Task: estimate the LAK on r2SCAN geometries result for an O atom (bonded to 2 In and 1 Ga; 3.36 Å from the defect) at an O vacancy holding two H (charge 0; as two H on metals; the missing O was bonded to 1 In and 2 Ga; nearest metals Ga at 1.6 Å, In at 2.2 Å, Ga at 2.5 Å, Zn at 2.9 Å and Ga at 3.6 Å) in amorphous InGaZnO₄ with a low mass density of 5.53 g cm⁻³ (remark: such values missed their lab check; a learned potential made the glass).
Answer: C_Q (e²qQ/h) of ¹⁷O 4.36 MHz

Task: estimate the LAK on r2SCAN geometries result for an O atom (bonded to 2 In and 1 Ga; to 3 In and 1 Ga without the defect; 1.75 Å from the defect) at an O vacancy (charge +2; the missing O was bonded to 1 In and 2 Ga; nearest metals Ga at 2.2 Å, In at 2.3 Å, Ga at 2.4 Å, Ga at 3.4 Å and Zn at 3.5 Å) in amorphous multicomponent oxide with In, Ga and Zn cations in a mole ratio of 2:3:1 (remark: such values missed their lab check; a learned potential made the glass).
Answer: C_Q (e²qQ/h) of ¹⁷O 4.76 MHz